Computed values

LDA gives Ag2Bi2O2SSe (P4mm) an electron effective mass of 0.17 electron masses.